DFT results

[ωB97M-V//ωB97X-D3(BJ)] gas-phase fragmentation of the ZrF₃(NH₂)⁻ anion to ZrF₂(NH₂)⁻ and atomic fluorine (remark: not checked against measurements): dissociation energy at 0 K = 6.28 eV
[HISS] monoclinic ZrO₂ (space group #14), Zr-site Re (Re_Zr), total magnetic moment 1 μB for q = +2 and 2 μB for q = +1 (remark: such barriers missed their lab check, and real ones can be far lower): classical capture barrier from the configuration-coordinate curves (electron capture at charge +2) = 1.70 eV, Marcus capture barrier (electron capture at charge +2) = 1.80 eV
[PBE0-D3(BJ)//ωB97X-D3(BJ)] gas-phase DEA reaction NbO(OH)₂ + e⁻ → Nb(OH)₂⁻ + O (remark: not checked against measurements): thermochemical threshold energy at 0 K = 6.81 eV
[one-shot HSE06 on r²SCAN+rVV10 orbitals and geometries] freestanding anatase-phase (I41/amd) TiO₂ nanosheet with (001) faces and 6 cation layers, 2×2 lateral supercell (A = 57 Å²), top and bottom surfaces each carrying 1 NH₃ (remark: not checked against measurements; sensitive to the arrangement of H; the k-mesh can miss a band edge): ionisation energy (mean of both faces) = 8.24 eV
[B3LYP-D4/C-PCM with no outer waters] aqueous [Al(C4H5NO4)(H2O)3]⁺, octahedral, singlet, ligand bound by 1 amine N and 2 carboxyl O; ligand, in any protonation state: L-aspartate: highest harmonic wavenumber = 3807 cm-1
[r2SCAN] amorphous In-Ga oxide (In:Ga = 1:1), O atom (bonded to 1 In and 2 Ga; 2.92 Å from the defect) at interstitial H (charge +1; as a hydroxyl; nearest metals In at 2.7 Å, Ga at 2.7 Å, In at 2.7 Å, Ga at 2.8 Å and In at 2.9 Å) (remark: not checked against measurements; a learned potential made the glass; includes a lasting rearrangement of the glass; without the cell's charged background, about 0.2 eV higher per unit of positive charge; with the core hole its sign may differ): initial-state O 1s binding-energy shift (relative to its element's mean in the defect-free film) = 0.02 eV, initial-state O 1s binding-energy shift (relative to the same atom without the defect) = 0.02 eV
[LDA] polar orthorhombic (Pca21) Hf0.25Zr0.75O2 with Ce on 3.12% of the cation sites, stress-free, one quasi-random Zr24Hf7CeO64 cell, uniform polarization reversal with oxygen crossing the cation planes, through Pbcm (remark: not checked against measurements): switching barrier = 137.6 meV per formula unit, energy of the reversed state relative to the start, with the dopants left in place = -0.2 meV per formula unit, spontaneous polarization (half the charge switched along c) = 67.2 μC/cm²
[LDA] Ti-substituted Pca2₁ ZrO₂, 6.25% of cation sites, (001) film with ε_xx = ε_yy = -1% in the film plane, one quasirandom Zr₃₀Ti₂O₆₄ supercell, monodomain, index 1 for the long axis, index 3 for the polarization direction relative to fluorite (remark: not checked against measurements): elastic constant C11 = 425 GPa, elastic constant C22 = 395 GPa, elastic constant C33 = 388 GPa, elastic constant C23 = 139 GPa, elastic constant C13 = 134 GPa, elastic constant C12 = 183 GPa
[DD-r²SCAN] α-quartz SiO₂ (space group #154), Si-site Pt (Pt_Si), lowest-energy structure taken separately for each charge (remark: not checked against measurements): relaxation volume (charge 0) = 26.7 Å³
[HSE06] monoclinic HfO₂, Hf-site Rh (Rh_Hf), total magnetic moment 0 μB for q = -1 and 1 μB for q = -2 (remark: such energies were too low in their lab check): vertical emission energy if radiative (electron capture at charge -1) = 0.24 eV, vertical photoionization energy (electron release from charge -2) = 2.98 eV
[r²SCAN+rVV10] Ag_6 cluster on the clean InP(110) surface, lowest-energy 2D structure, lying flat: shortest Ag-Ag distance within the cluster = 2.63 Å, shortest distance to a surface P atom = 2.39 Å, net Bader charge on the cluster = 0.15 e, net Hirshfeld spin moment on the cluster = 0.0 μB, adhesion energy against the free cluster frozen in this shape (positive if bound) = 7.69 eV
[PBEsol] single Si adatom on Si(111), with one H on each top Si atom (remark: not checked against measurements; it has partly or wholly broken a bond of the surface): adsorption energy from the free atom (negative if bound) = -2.791 eV
[r²SCAN+rVV10] antipolar orthorhombic (Pbca) Hf₀.₅Zr₀.₅O₂ with Sc on 6.25% of cation sites, compensating vacancies on 1.56% and uncompensated vacancies on 1.56% of O sites, σ = 0, single SQS configuration, Hf₁₅Zr₁₅Sc₂O₆₂: volume per cation site = 33.20 Å³
[r²SCAN+rVV10] wurtzite Al0.67Sc0.33N with Ti on 4.17% of the cation sites and C on 4.17% of the anion sites, stress-free, one quasi-random Al30Sc16Ti2C2N46 cell: volume per cation site = 23.19 Å³, c/a ratio = 1.512, mean internal parameter u = 0.3995
[r²SCAN+rVV10 in VASP] EtOH adsorbed on bare RuO2(110), molecular adsorption, coverage 0.85 nm⁻² (remark: this method missed its lab check; may be in another magnetic state; the slab's magnetism is unchecked; the slab's magnetism is probably much exaggerated): adsorption energy (negative if bound) = -0.81 eV
[rev-vdW-DF2 on r²SCAN+rVV10 geometries] one Pt atom on free-standing monolayer 1T-PtSe2 with one Se vacancy in the upper face (remark: not checked against measurements): barrier to pass through the sheet from where it lands (from above) = 2.84 eV, barrier to pass through the sheet from where it lands (from below) = 0.83 eV
[LAK on r²SCAN geometries] amorphous InGaZnO₄ with a low mass density of 5.24 g cm⁻³, O atom (bonded to 2 In, 1 Ga and 1 Zn; 3.01 Å from the defect) at an O vacancy (charge 0; the missing O was bonded to 2 Ga and 1 Zn; nearest metals Zn at 1.4 Å, Ga at 1.7 Å, Ga at 2.8 Å, Ga at 3.6 Å and In at 3.7 Å) (remark: such values missed their lab check; a learned potential made the glass): quadrupole coupling C_Q of ¹⁷O = -2.60 MHz
[harmonic transition-state theory on rev-vdW-DF2] AlH(CH₃)* → Al(CH₃)* + H* on Al/Rh-terminated RhAl(110) (remark: this method missed its lab check on barriers): log10 of the backward rate constant in s⁻¹ (300 °C, per site at unit coverages) = 12.2
[PBE0-D3(BJ)//ωB97X-D3(BJ)] gas-phase ion-pair dissociation e⁻ + HCHO → CH₂⁺ + O⁻ + e⁻ (remark: not checked against measurements): thermochemical threshold energy at 0 K = 16.60 eV
[r2SCAN] a-InGaZnO (In:Ga:Zn = 1:2:1), O atom (bonded to 2 In and 2 Zn; 3.38 Å from the defect) at an O vacancy holding one H (charge -1; as H on metal; the missing O was bonded to 1 In, 2 Ga and 1 Zn; nearest metals Ga at 1.8 Å, In at 2.0 Å, In at 2.2 Å, Zn at 2.5 Å and In at 3.2 Å) (remark: not checked against measurements; a learned potential made the glass; the structure isn't a minimum in HSE06; metals trap two of the electrons, and in HSE06 such forms are almost never as stable as charge +1; without the cell's charged background, about 0.2 eV higher per unit of positive charge; with the core hole its sign may differ): initial-state O 1s binding-energy shift (relative to its element's mean in the defect-free film) = -0.48 eV, initial-state O 1s binding-energy shift (relative to the same atom without the defect) = -0.37 eV
[scalar-relativistic PBE0] Ti + As system (two neutral atoms in free space), zero of energy at infinitely separated atoms, lowest electronic state obtained (remark: not checked against measurements): interaction energy (0.25 Å apart) = 7864.2 eV, interaction energy (0.3 Å apart) = 5110.6 eV, interaction energy (0.35 Å apart) = 3516.9 eV, interaction energy (0.4 Å apart) = 2505.9 eV, interaction energy (0.45 Å apart) = 1749.5 eV, interaction energy (0.5 Å apart) = 1246.6 eV
[HSE06//r²SCAN+rVV10] HF-covered AlN(101̄0) (6.5 HF/nm², initially bare), removal of one surface atom as AlF3(g), lateral cell area of 0.93 nm² (remark: not checked against measurements; an upper bound): removal energy (at the easiest site found, with any ligands taken from the surface) = 7.20 eV
[rev-vdW-DF2] H adatom on Ru(0001) already carrying 5.9 Cl atoms/nm², simulation cell of 1.02 nm² in the surface plane: net Bader charge on the adsorbate = -0.22 e, work function change on adsorption = -0.01 eV, highest harmonic wavenumber of the adsorbate = 1147 cm-1
[PBEsol ΔSCF on r²SCAN+rVV10 geometries] Ir(111), with a quarter layer of O in fcc hollows (2×2), Cl atom (bonded to Zr, and to Ir of the surface; one of 2 alike) of intact adsorbed ZrCl4, coverage 0.98 per nm² (remark: its lab check passed, but had no case like this): core-level Cl 2p3/2 binding energy (from the Fermi level, calibrated to one measured line) = 198.33 eV
[r2SCAN] Os (space group P63/mmc), free-standing 1 nm diameter [0001] nanowire, 24 atoms per repeat (remark: not checked against measurements; magnetic here, unlike the bulk, perhaps spuriously): excess energy over the bulk crystal (0 K) = 1.476 eV/atom, excess energy per nominal surface area (0 K) = 4.20 J/m²
[ωB97M-V without VV10//ωB97X-D3(BJ)] gaseous HfCl3(OH), name: trichloro(hydroxo)hafnium: dipole moment = 2.79 D
[transition-state theory on PBEsol] lone Cu adatom on two epitaxial Ir monolayers strained to the in-plane lattice of the underlying Rh(111) (remark: not checked against measurements; the added element's arrangement is assumed): rate per path of hopping in the easiest direction (25 °C) = 5.6e+09 s⁻¹, rate per path of hopping in the easiest direction (100 °C) = 1.8e+10 s⁻¹, rate per path of hopping in the easiest direction (250 °C) = 7.2e+10 s⁻¹
[r2SCAN] aluminum on the gallium site with added hydrogen near the interface of a-SiO₂ on a-InGaZnO₄, at a depth of 2.6 Å in amorphous InGaZnO₄ from interface 1 (remark: one site in one model; this method missed its lab check): O-H bond length (charge state +1) = 1.007 Å, harmonic O-H stretch wavenumber (charge state +1) = 2891 cm-1, anharmonic O-H stretch wavenumber (charge state +1) = 2393 cm-1, harmonic O-D stretch wavenumber (charge state +1) = 2105 cm-1, anharmonic O-D stretch wavenumber (charge state +1) = 1855 cm-1
[HSE06] Al_Si in an amorphous-SiO₂ stack between W(110) electrodes carrying 1.8×10¹⁴ additional O per cm², interface #1, 3.0 Å from the electrode's outermost atomic layer, in amorphous SiO₂, CN = 4 (O), 8.8×10¹³/cm² (remark: one site in one model; includes another atom's leaving its site; includes a wider rearrangement of the stack; another form of the defect shifts it differently; only its sign was checked against measurements): shift of the electron barrier (positive if the effective work function rises) = 0.40 eV
[LDA] layered hexagonal (held flat) GaN, clamped to the wurtzite phase's (0001) plane at -2% biaxial strain (remark: not checked against measurements): energy relative to the wurtzite film = 710.8 meV per formula unit
[PBEsol] wurtzite GaN with Ca on 25% of the cation sites and Ge on 25% of the cation sites, stress-free, one quasi-random Ga24Ca12Ge12N48 cell (remark: the same calculation in r2SCAN+rVV10 missed its lab check): optical permittivity perpendicular to c = 6.28, optical permittivity along c = 6.38
[r²SCAN-D4//ωB97X-D3(BJ)] gaseous BCl2(Me-amd), name: dichloro(N,N'-dimethylacetamidinato)borane (remark: not checked against measurements): vertical ionization energy = 8.36 eV, adiabatic ionization energy = 8.02 eV, adiabatic electron affinity = 0.20 eV, anion vertical detachment energy = 1.52 eV